DFT results

At the DFT-PBEsol level, the band of the antisymmetric N-H stretch of weakly hydrogen-bonded NH2 bonded to Si (one mode per cell) at the reacting site after the step N-H* + SiMe3Cl → N-SiMe3* + HCl on β-phase Si3N4 (0001) surface with areal densities of 6.0 NH2/nm² and 6.0 NH/nm² (1.5 nm² cell) (remark: not checked against measurements; the product may have lower forms) shows an infrared intensity (per cell, field normal to the surface) of 22 km/mol.
At the r2SCAN+rVV10 level, the band of the antisymmetric C-H stretch of CH2 bonded to C and Si (mixed with the antisymmetric C-H stretch of CH2 bonded to two C; one mode per cell) at the reacting site after the step Si-H* + Si(nPr)Cl3 → Si-Si(nPr)Cl2* + HCl on (2×1)-reconstructed Si(100) surface with each dimer atom capped by a single H (1.2 nm² cell) (remark: not checked against measurements; this method's intensities are noisy on Si and Ge, and weak ones by twofold or more; the product may have lower forms) shows an infrared intensity (per cell, field normal to the surface) of 1.2 km/mol.
According to DFT-PBEsol, the band of the skeletal bend at Mo bonded to five C and O (mixed with the skeletal bend at C bonded to Mo and O; skeletal bend at O bonded to C and Hf; the 2nd highest in wavenumber of 3 such; 2 modes per cell) at the reacting site after the step Mo(CO)6 → Mo(CO)5* + CO on hydroxylated monoclinic HfO2(-111), with 2.3 terminal OH and 2.3 bridging OH per nm² (1.3 nm² cell) (remark: not checked against measurements; the product may have lower forms) has an infrared intensity (per cell, field normal to the surface) of 15 km/mol.
At the r2SCAN+rVV10 level, the band of the symmetric Mo-O stretch of O bonded to In and Mo (mixed with the skeletal bend at In bonded to six O; one mode per cell) at the reacting site after the step O-H* + MoO2Cl2 → O-MoO2Cl* + HCl on bixbyite In2O3(111) hydroxylated to 3.4 bridging OH groups per nm² (1.8 nm² cell) (remark: not checked against measurements; the product may have lower forms) shows an infrared intensity (per cell, field normal to the surface) of 90 km/mol.
At the r2SCAN+rVV10 level, the band of the bend of OH bonded to Si (mixed with the Si-O stretch of OH bonded to Si; motion of the slab's own bonds; the higher in wavenumber of 2 such; one mode per cell) at the reacting site before the step O-H* + SiHCl3 → O-SiHCl2* + HCl on amorphous SiO2 with 4.1 OH per nm² (1.5 nm² cell) (remark: not checked against measurements; one small patch, and a learned potential made the glass; less sure, as it couples to atoms that were held) shows an infrared intensity (per cell, field normal to the surface) of 79 km/mol.
According to DFT-PBEsol, the band of the C-H stretch of CH bonded to three C (4 modes per cell) at the reacting site before the step C-H* + SiMe3(NMe2) → C-SiMe3* + HNMe2 on H/diamond(111) (one H on each outermost C) (0.9 nm² cell) (remark: not checked against measurements) has an infrared intensity (per cell, field normal to the surface) of 51 km/mol.
At the rev-vdW-DF2 level, the band of the antisymmetric Ge-H stretch of GeH3 bonded to Ge (2 modes per cell) at the reacting site after the step GeH4(g) → GeH3* + H* (at two bonded surface atoms (bare Ge and bare Ge)) on otherwise H-covered Ge(110) (1.4 nm² cell) (remark: not checked against measurements; the product may have lower forms) shows an infrared intensity (per cell, field normal to the surface) of 0.8 km/mol.
At the DFT-PBEsol level, the band of the Si-O stretch of O bonded to three Al and Si (mixed with the skeletal bend at Al bonded to six O; symmetric Al-O stretch of O bonded to three Al and Si; one mode per cell) at the reacting site after the step SiMe3(NMe2) → SiMe3* + NMe2* on bare α-Al2O3(0001) slab (1.4 nm² cell) (remark: not checked against measurements; the product may have lower forms; less sure, as it couples to atoms that were held) shows an infrared intensity (per cell, field normal to the surface) of 130 km/mol.
According to r2SCAN+rVV10, the band of the O-H stretch of hydrogen-bonded OH2 bonded to Al (the 6th highest in wavenumber of 6 such; one mode per cell) on (0001) surface of AlN with three quarters of the outermost aluminum atoms bonded to OH and the remainder to H2O (1.0 nm² cell) (remark: not checked against measurements; the slab has an unscreened polarization field; noisy force constants) has an infrared intensity (per cell, field normal to the surface) of 2.2 km/mol.
According to rev-vdW-DF2, the band of the Si-H stretch of SiH bonded to three C (one mode per cell) at the reacting site before the step SiH3(g) + H* → SiH4(g) (at a surface Si atom) on H-covered 4H-SiC(0001) (1.0 nm² cell) (remark: not checked against measurements) has an infrared intensity (per cell, field normal to the surface) of 15 km/mol.